First-principles data

TlSbSe2 (P21/m) was studied in r2SCAN+rVV10, where its C11 equals 56.1 GPa, its C12 equals 36.2 GPa, its C13 equals 13.6 GPa, its C22 equals 73.7 GPa, its C23 equals 10.0 GPa and its C33 equals 50.2 GPa.

Within r2SCAN+U, PbMn3(PO4)3 (No. 74) is found to have a C11 of 194 GPa, a C12 of 80.4 GPa, a C13 of 70.3 GPa, a C22 of 159 GPa, a C23 of 64.1 GPa and a C33 of 186 GPa.

Ni8GaAs2 (No. 71) was studied in r²SCAN, where its C44 equals 94.9 GPa, its C55 equals 76.0 GPa and its C66 equals 97.1 GPa.

Within r2SCAN+rVV10, C16H13ClN2S (P-1) is found to have a C44 of 10.0 GPa, a C55 of 8.0 GPa, a C66 of 5.5 GPa, a C14 of 2.8 GPa, a C15 of -1.6 GPa and a C16 of -0.2 GPa.

Within r²SCAN, Sr2PdAuAl4 (No. 38) is found to have a C44 of 25.3 GPa, a C55 of 28.3 GPa and a C66 of 58.1 GPa.

Within r2SCAN+U, CuNiO2 (No. 12) is found to have a C44 of 107 GPa, a C55 of 35.4 GPa, a C66 of 62.4 GPa, a C15 of -14.6 GPa, a C25 of -14.2 GPa and a C35 of -46.2 GPa.

Ba3Si2B6O16 (No. 2) was studied in r²SCAN, where its C44 equals 43.2 GPa, its C55 equals 72.3 GPa, its C66 equals 38.3 GPa, its C14 equals -2.6 GPa, its C15 equals 1.3 GPa and its C16 equals -3.2 GPa.

BaLa2Mg9 (No. 166) was studied in r²SCAN, where its C11 equals 53.6 GPa, its C12 equals 22.8 GPa, its C13 equals 18.4 GPa, its C33 equals 67.7 GPa, its C44 equals 19.3 GPa and its C14 equals -0.3 GPa.

Within r2SCAN+rVV10, BaCu2SnSeS3 (No. 1) is found to have a C24 of 4.2 GPa, a C25 of 0.3 GPa, a C26 of 3.5 GPa, a C34 of 12.1 GPa, a C35 of -0.9 GPa and a C36 of -0.6 GPa.

Within r²SCAN, HfPdAu4 (No. 12) is found to have a C11 of 243 GPa, a C12 of 135 GPa, a C13 of 139 GPa, a C22 of 239 GPa, a C23 of 120 GPa and a C33 of 267 GPa.

Within r²SCAN, Sr5Mg2Zn (Pbam) is found to have a C11 of 26.8 GPa, a C12 of 8.5 GPa, a C13 of 12.4 GPa, a C22 of 37.6 GPa, a C23 of 9.7 GPa and a C33 of 34.3 GPa.

Within r²SCAN, Sr2FeN2 (C2/m) is found to have a C46 of -3.3 GPa.

Within r²SCAN, HfRh2P2 (No. 164) is found to have a C11 of 284 GPa, a C12 of 161 GPa, a C13 of 141 GPa, a C33 of 280 GPa, a C44 of 93.0 GPa and a C14 of -2.7 GPa.

Within r2SCAN+rVV10, Rb3Sr2NpSe6 (No. 12) is found to have a C11 of 59.0 GPa, a C12 of 19.2 GPa, a C13 of 20.3 GPa, a C22 of 58.3 GPa, a C23 of 20.0 GPa and a C33 of 53.7 GPa.

Ba5Ga2N4 (No. 64) was studied in r2SCAN+rVV10, where its C11 equals 77.9 GPa, its C12 equals 37.9 GPa, its C13 equals 17.3 GPa, its C22 equals 82.2 GPa, its C23 equals 32.9 GPa and its C33 equals 63.6 GPa.

Y3Ge2Si2 (No. 12) was studied in r²SCAN, where its C46 equals 0.0 GPa.

Within r2SCAN+rVV10, ZrSe2S (P21/m) is found to have a C44 of 20.2 GPa, a C55 of 14.7 GPa, a C66 of 32.4 GPa, a C15 of -2.4 GPa, a C25 of -0.3 GPa and a C35 of 1.3 GPa.

Within r²SCAN, Ca8AgAl2 (No. 71) is found to have a C44 of 16.1 GPa, a C55 of 25.6 GPa and a C66 of 20.2 GPa.

Within r²SCAN, MgPd8Ga2 (No. 12) is found to have a C44 of 53.4 GPa, a C55 of 24.9 GPa, a C66 of 68.1 GPa, a C15 of -14.7 GPa, a C25 of 15.0 GPa and a C35 of 9.2 GPa.

Within r2SCAN+U, Magnéli phase V9O17 is found to have a C45 of -2.0 GPa, a C46 of 13.5 GPa and a C56 of -21.2 GPa.

Within r²SCAN, matteuccite (NaHSO4·H2O) is found to have a C46 of -1.6 GPa.

Within r2SCAN+rVV10, Ta2NiSe7 (No. 12) is found to have a C44 of 45.6 GPa, a C55 of 18.3 GPa, a C66 of 13.7 GPa, a C15 of 0.6 GPa, a C25 of -1.7 GPa and a C35 of -15.5 GPa.

SrSi6N8 (No. 44) was studied in r²SCAN, where its C44 equals 84.9 GPa, its C55 equals 132 GPa and its C66 equals 93.5 GPa.

Within r²SCAN, Y4S3 (No. 12) is found to have a C11 of 129 GPa, a C12 of 60.0 GPa, a C13 of 55.9 GPa, a C22 of 133 GPa, a C23 of 45.5 GPa and a C33 of 153 GPa.